When Heusler Zn2AuCu(110) in Fm-3m, No. 225 (terminated by Zn2AuCu over Zn2AuCu) is calculated with r²SCAN, the shift of the outer Cu atoms toward the vacuum, relative to the slab midplane is -0.11 angstrom, the shift of the outer Au atoms toward the vacuum, relative to the slab midplane is 0.00 angstrom and the shift of the outer Zn atoms toward the vacuum, relative to the slab midplane is 0.11 angstrom.

When the (101) surface of Ba2RhPdIn6 in Immm (ending in half a plane of Pd over 2 In) is calculated with r²SCAN, the shift of the outer Pd atoms toward the vacuum, relative to the slab midplane is -0.90 angstrom.

We ran r²SCAN on Ni2TbB2(11-1) in C2/c, No. 15 (terminated by Tb over Ni) and found that its shift of the outer Tb atoms toward the vacuum, relative to the slab midplane is -0.12 angstrom.

We ran r²SCAN on CaGeSiO5(011) in C2/c, No. 15 (terminated by O over 2 O and CaO) and found that its shift of the outer O atoms toward the vacuum, relative to the slab midplane is -0.11 angstrom.

When Ta5Se8(11-1) in C2/m, No. 12 (terminated by Se over Se and TaSe2) is calculated with r²SCAN, the shift of the outer Se atoms toward the vacuum, relative to the slab midplane is 0.03 angstrom.

We ran r²SCAN on AuGd(110) in Cmcm, No. 63 (terminated by Au over Gd) and found that its shift of the outer Au atoms toward the vacuum, relative to the slab midplane is -0.20 angstrom.

We ran r²SCAN on the (010) surface of YAlSi in Cmcm (ending in half a plane of Al over Si) and found that its shift of the outer Al atoms toward the vacuum, relative to the slab midplane is -0.34 angstrom.

We ran r²SCAN on the (100) surface of Ca2PdAuAl4 in Amm2 (ending in half a plane of CaAu over Al) and found that its shift of the outer Ca atoms toward the vacuum, relative to the slab midplane is -0.06 angstrom and its shift of the outer Au atoms toward the vacuum, relative to the slab midplane is -0.53 angstrom.

When TmCsSiS4(011) in P212121, No. 19 (terminated by S (out of 3 S) over a half-occupied layer of Tm, S, Si, 2 S (out of 3 S) and Cs) is calculated with r2SCAN+rVV10, the shift of the outer S atoms toward the vacuum, relative to the slab midplane is -0.12 angstrom.

We ran r²SCAN on D019 Fe3Ge(10-10) in P63/mmc, No. 194 (terminated by FeGe over 2 Fe) and found that its shift of the outer Fe atoms toward the vacuum, relative to the slab midplane is -0.17 angstrom and its shift of the outer Ge atoms toward the vacuum, relative to the slab midplane is 0.03 angstrom.

We ran r²SCAN on the (001) surface of MnCo4Ga5 in P4/mmm (ending in half a plane of Mn over Ga) and found that its shift of the outer Mn atoms toward the vacuum, relative to the slab midplane is -0.04 angstrom.

When a (100) slab of rubidium chlorochromate (RbCrO3Cl) in P21/c, No. 14 (terminated by Cl over CrO) is calculated with r²SCAN, the shift of the outer Cl atoms toward the vacuum, relative to the slab midplane is 0.01 angstrom.